| Crystal | Space group | System | Functional | Remark | Photoluminescence linewidth at 0 K for recombination of a conduction-band electron with the defect in charge state 0 [eV] |
|---|---|---|---|---|---|
| monoclinic HfO2 | P21/c | Tc on Hf's site, net spin 3 μB at charge 0 and 2 μB at charge -1 | HSE06 | such values missed their lab check | 0.53 |